Task: estimate the rev-vdW-DF2 result for the AlI<sub>2</sub>* → AlI* + I* step on a η2-CuAl(001) slab with Al/Cu termination, Miller indices referred to axes b < c < a (remark: this method missed its lab check).
Answer: activation energy from the adsorbed reactant 0.14 eV

Q: What does rev-vdW-DF2 give for the surface dissociation step CH<sub>3</sub>CHCHC* + * → CH<sub>3</sub>CCHC* + H* on Al/Ru-terminated RuAl(110) (remark: this method missed its lab check)?
A: The activation energy from the adsorbed reactant is 0.66 eV.

Q: What does optB88-vdW//rev-vdW-DF2 give for the reaction Ni(CH2CHCH2)2* → Ni(CH2CHCH2)(CH2CCH2)* + H* on Ni-terminated δ-Ni2Si(100) (axes b < a < c) precovered with 7.6 H per nm² (1.05 nm² of surface per periodic cell) (remark: the same calculation in rev-vdW-DF2 missed its lab check on clean surfaces' barriers; the layer rearranges into a higher form than its reference, and a lower one may exist; the barrier may be too low, as DFT didn't follow the whole path)?
A: The activation energy from the adsorbed reactant is 1.11 eV and the E<sub>TS</sub> relative to the gas-phase reactant is -1.33 eV.

Q: What does RPBE//rev-vdW-DF2 give for the decomposition of SiClI* to SiI* and Cl* on the Sc/Si-terminated (010) surface of ScSi indexed with c < a < b (remark: the saddle is mainly another motion than the bond's breaking)?
A: The activation energy from the adsorbed reactant is 0.04 eV.

Task: estimate the r2SCAN+rVV10//rev-vdW-DF2 result for SiH<sub>3</sub>Cl(ads) → SiH<sub>2</sub>Cl(ads) + H(ads) on WSi<sub>2</sub>(112) (tetragonal, Si termination, Br precoverage 6.4 nm⁻²) (1.24 nm² of surface per periodic cell) (remark: the same calculation in rev-vdW-DF2 missed its lab check on clean surfaces' barriers; the surface itself rearranges; the layer has a lower arrangement that the search missed; the layer rearranges into a higher form than its reference, and a lower one may exist).
Answer: activation energy from the adsorbed reactant 1.22 eV

Q: What does rev-vdW-DF2 give for H transfer to the surface (SiH<sub>4</sub>* → SiH<sub>3</sub>* + H*) on the Si-terminated TaSi<sub>2</sub>(10-12) slab with a preadsorbed I layer of 6.5 atoms nm⁻² (1.53 nm² of surface per periodic cell) (remark: this method missed its lab check on clean surfaces' barriers; the surface itself rearranges; an adsorbed state may be short-lived; the barrier may be far too high, as the path may not begin at the reactant's lowest pose; the layer rearranges into a higher form than its reference, and a lower one may exist; the search may have missed a lower arrangement of the layer; getting through the layer probably has a higher barrier)?
A: The activation energy from the adsorbed reactant is 1.09 eV.

Q: What does RPBE//rev-vdW-DF2 give for H transfer to the surface (N(CH<sub>3</sub>)<sub>2</sub>* → CH<sub>3</sub>NCH<sub>2</sub>* + H*) on the Si-terminated Mo<sub>3</sub>Si(110) slab with a preadsorbed O layer of 11.8 atoms nm⁻² (1.35 nm² of surface per periodic cell) (remark: the surface itself rearranges; the layer has a lower arrangement that the search missed)?
A: The activation energy from the adsorbed reactant is 1.06 eV.

Task: estimate the rev-vdW-DF2 result for the reaction Ta(CH3)3Cl2* → Ta(CH3)3Cl* + Cl* on Al-terminated Al3Ta(110) precovered with 17.9 Ta per nm² (1.4 nm² cell) (remark: this method missed its lab check on clean surfaces' barriers; it may split as it lands).
Answer: activation energy from the adsorbed reactant 0.22 eV

Task: estimate the RPBE//rev-vdW-DF2 result for the dissociation of adsorbed Zr(CH<sub>3</sub>)<sub>2</sub> into adsorbed Zr(CH<sub>2</sub>)(CH<sub>3</sub>) and adsorbed H on the Si-terminated (021) surface of ZrSi<sub>2</sub> (c < a < b setting).
Answer: activation energy from the adsorbed reactant 0.86 eV

Task: estimate the optB88-vdW//rev-vdW-DF2 result for decomposition of adsorbed CNH<sub>2</sub> to adsorbed NH<sub>2</sub> and adsorbed atomic carbon on the Pt(111) surface (remark: the same calculation in rev-vdW-DF2 missed its lab check).
Answer: activation energy from the adsorbed reactant 2.10 eV

Q: What does r2SCAN+rVV10//rev-vdW-DF2 give for the reaction Al(N(CH3)2)(dmap)* → Al(dmap)* + N(CH3)2* on Al-terminated NiAl(100) (dmap: 1-dimethylamino-2-propoxide) (remark: the same calculation in rev-vdW-DF2 missed its lab check)?
A: The activation energy from the adsorbed reactant is 0.84 eV.

Task: estimate the rev-vdW-DF2 result for the decomposition of surface-bound N<sub>2</sub>O to surface-bound NO and N on Ru(0001) with 5.9 coadsorbed Cl atoms per nm² (1.02 nm² of surface per periodic cell) (remark: this method missed its lab check on clean surfaces' barriers).
Answer: activation energy from the adsorbed reactant 0.16 eV, transition-state energy relative to the separately adsorbed products 2.09 eV, E<sub>TS</sub> relative to the gas-phase reactant -0.55 eV and transition-state energy relative to that on the clean surface, both referenced to the gas phase 0.63 eV

Task: estimate the rev-vdW-DF2 result for the reaction Ni(iPr-dad)2* → Ni(CH3CH(CH3)NCHCHNC(CH3)CH3)(iPr-dad)* + H* on Ni/Si-terminated NiSi(111) precovered with 3.9 I per nm² (1.54 nm² cell, iPr-dad: 1,4-diisopropyl-1,4-diazabutadiene) (remark: this method missed its lab check on clean surfaces' barriers).
Answer: activation energy from the adsorbed reactant 0.57 eV

Q: What does RPBE//rev-vdW-DF2 give for the surface reaction CpHf(N(CH<sub>3</sub>)<sub>2</sub>)2(ads) → CpHf(N(CH<sub>3</sub>)<sub>2</sub>)(ads) + N(CH<sub>3</sub>)<sub>2</sub>(ads) on Hf/N-terminated HfN(100)?
A: The activation energy from the adsorbed reactant is 0.66 eV.

Task: estimate the optB88-vdW//rev-vdW-DF2 result for HCOOH* decomposition to HCOO* + H* over Mo(110) in the presence of coadsorbed ethylcyclopentadienyl (EtCp) at 2.3 nm⁻² (1.75 nm² of surface per periodic cell) (remark: the same calculation in rev-vdW-DF2 missed its lab check on clean surfaces' barriers).
Answer: activation energy from the adsorbed reactant 0.47 eV and transition-state energy relative to the separately adsorbed products 1.69 eV

Task: estimate the r2SCAN+rVV10//rev-vdW-DF2 result for the reaction Ti(N(CH3)2)2Cl2* → Ti(CH3NCH2)(N(CH3)2)Cl2* + H* on Al-terminated Al3Ti(110) precovered with 17.1 Al per nm² (1.4 nm² of surface per periodic cell) (remark: the same calculation in rev-vdW-DF2 missed its lab check on clean surfaces' barriers).
Answer: activation energy from the adsorbed reactant 1.17 eV and E<sub>TS</sub> relative to the gas-phase reactant 0.39 eV

Task: estimate the rev-vdW-DF2 result for the reaction Rh(cyclo[C(CH2)CHCHCHCH])* → Rh* + cyclo[C(CH2)CHCHCHCH]* on Rh(100) (remark: this method missed its lab check; an adsorbate's ring lies on the surface, and has nearly left its metal).
Answer: activation energy from the adsorbed reactant 0.69 eV

Task: estimate the rev-vdW-DF2 result for SiHBr_ads → SiH_ads + Br_ads on silicon-terminated Mo<sub>5</sub>Si<sub>3</sub>(110) (remark: this method missed its lab check).
Answer: activation energy from the adsorbed reactant 0.52 eV

Q: What does r2SCAN+rVV10//rev-vdW-DF2 give for Si<sub>3</sub>H<sub>8</sub>* → SiH<sub>3</sub>SiH<sub>2</sub>SiH<sub>2</sub>* + H* on Si-terminated HfSi(210) (b < c < a) (remark: the same calculation in rev-vdW-DF2 missed its lab check; an adsorbate has partly split)?
A: The activation energy from the adsorbed reactant is 0.27 eV.

Q: What does r2SCAN+rVV10//rev-vdW-DF2 give for RuH(PF<sub>3</sub>)<sub>2</sub>* → RuH(PF<sub>3</sub>)* + PF<sub>3</sub>* on the (110) face of CsCl-type RuSi, Ru/Si-terminated, with an Si precoverage of 12.3 per nm² (0.97 nm² of surface per periodic cell) (remark: the same calculation in rev-vdW-DF2 missed its lab check on clean surfaces' barriers; the surface itself rearranges)?
A: The activation energy from the adsorbed reactant is 1.24 eV, the transition-state energy relative to the separately adsorbed products is 0.95 eV and the transition-state energy relative to that on the clean surface, both referenced to the gas phase is -0.53 eV.

Q: What does RPBE//rev-vdW-DF2 give for the reaction Ni(EtCp)* → Ni* + (EtCp)* on Al-terminated Ni2Al3(10-11) (remark: the surface itself rearranges; DFT didn't follow the whole path)?
A: The activation energy from the adsorbed reactant is 2.00 eV.

Task: estimate the RPBE//rev-vdW-DF2 result for the reaction CoCp(CO)2* → Co(cyclo[CCHCHCHCH])(CO)2* + H* on Co/Si-terminated CoSi(100) precovered with 14.1 Si per nm² (1.56 nm² of surface per periodic cell) (remark: the surface itself rearranges; the barrier may be too high, as the path starts above the reactants' lowest state; the reactant is unbound in this method, so this means little).
Answer: activation energy from the adsorbed reactant 0.95 eV

Task: estimate the RPBE//rev-vdW-DF2 result for the reaction TiCpCl3* → Ti(cyclo[CCHCHCHCH])Cl3* + H* on Al-terminated γ-TiAl(110) precovered with 17.5 Al per nm² (1.37 nm² of surface per periodic cell) (remark: an adsorbed state may be short-lived; the barrier may be too low, as DFT didn't follow the whole path; the saddle is mainly another motion than the bond's breaking).
Answer: activation energy from the adsorbed reactant 1.23 eV

Task: estimate the optB88-vdW//rev-vdW-DF2 result for the reaction Co(iPr-amd)2* → Co(iPr-amd)* + iPr-amd* on Si-terminated CoSi2(111) precovered with 4.0 CH3 per nm² (1.49 nm² cell, iPr-amd: N,N'-diisopropylacetamidinate) (remark: the same calculation in rev-vdW-DF2 missed its lab check on clean surfaces' barriers; the surface itself rearranges; the program warned about an electronic state; a lower path may have been missed; DFT didn't follow the whole path).
Answer: activation energy from the adsorbed reactant 1.86 eV and E<sub>TS</sub> relative to the gas-phase reactant 0.15 eV

Task: estimate the r2SCAN+rVV10//rev-vdW-DF2 result for the reaction IrF6* → IrF5* + F* on Ir(211) precovered with 3.7 Si per nm² (1.09 nm² cell) (remark: the same calculation in rev-vdW-DF2 missed its lab check on clean surfaces' barriers; it may split as it lands; further bonds break past the saddle).
Answer: activation energy from the adsorbed reactant 0.02 eV

Q: What does rev-vdW-DF2 give for the reaction Zr(CH3)Cp2Cl* → ZrCp2Cl* + CH3* on Al-terminated D023-ZrAl3(110) (remark: this method missed its lab check; only an estimate, as no saddle converged)?
A: The activation energy from the adsorbed reactant is 0.64 eV.

Task: estimate the r2SCAN+rVV10//rev-vdW-DF2 result for the reaction Mo(C6H6)2* → Mo(cyclo[CCHCHCHCHCH])(C6H6)* + H* on Si-terminated tetragonal MoSi2(112) precovered with 19.4 Mo per nm² (1.65 nm² of surface per periodic cell) (remark: the same calculation in rev-vdW-DF2 missed its lab check on clean surfaces' barriers; the surface itself rearranges; an adsorbed state may be short-lived; the barrier may be far too high, as the path may not begin at the reactant's lowest pose).
Answer: activation energy from the adsorbed reactant 1.68 eV

Q: What does rev-vdW-DF2 give for Mo(CO)* dissociation to Mo* + CO* on the Mo/N-terminated (001) surface of β-Mo<sub>2</sub>N (remark: this method missed its lab check; an earlier saddle may be higher)?
A: The activation energy from the adsorbed reactant is 0.26 eV.

Task: estimate the RPBE//rev-vdW-DF2 result for Br transfer to the surface (NbBr<sub>5</sub>* → NbBr<sub>4</sub>* + Br*) on the Si-terminated NbSi<sub>2</sub>(10-12) slab with a preadsorbed I layer of 5.2 atoms nm⁻² (1.53 nm² of surface per periodic cell) (remark: an adsorbed state may be short-lived; the saddle has no imaginary mode on a rigid slab; the surface itself rearranges; the layer rearranges into a higher form than its reference, and a lower one may exist; the reactant is unbound in this method, so this means little).
Answer: activation energy from the adsorbed reactant 2.93 eV

Task: estimate the RPBE//rev-vdW-DF2 result for Al(C<sub>2</sub>H<sub>5</sub>)<sub>3</sub>* → Al(C<sub>2</sub>H<sub>5</sub>)<sub>2</sub>* + C<sub>2</sub>H<sub>5</sub>* on the Al/Rh-terminated RhAl(110) surface with 15.8 preadsorbed Al atoms/nm² (1.01 nm² of surface per periodic cell) (remark: the surface itself rearranges; the top lies below the separated reactants or products).
Answer: activation energy from the adsorbed reactant -0.03 eV, E<sub>TS</sub> relative to the gas-phase reactant -0.18 eV and transition-state energy relative to that on the clean surface, both referenced to the gas phase -0.38 eV

Q: What does RPBE//rev-vdW-DF2 give for the reaction Ti(N(CH3)2)3(Cp)* → Ti(N(CH3)2)2(Cp)* + N(CH3)2* on Si-terminated C54-TiSi2(111) precovered with 8.8 Cl per nm² (1.82 nm² of surface per periodic cell) (remark: the surface itself rearranges; the layer rearranges into a lower form than its reference; an adsorbed state may be short-lived; counts from the reactant's rearranged layer; the top may be too high, as its layer is in a higher form than the reactant's; may include a further rebuilding of the surface; the reactant is unbound in this method, so this means little)?
A: The activation energy from the adsorbed reactant is 2.51 eV.

Q: What does rev-vdW-DF2 give for the reaction ScI3* → ScI2* + I* on Al/Sc-terminated Al3Sc(111) precovered with 5.2 C2H5 per nm² (1.16 nm² cell) (remark: this method missed its lab check on clean surfaces' barriers; the layer rearranges into a higher form than its reference, and a lower one may exist; getting through the layer probably has a higher barrier; only an estimate, as no saddle converged)?
A: The activation energy from the adsorbed reactant is 1.11 eV and the E<sub>TS</sub> relative to the gas-phase reactant is -0.29 eV.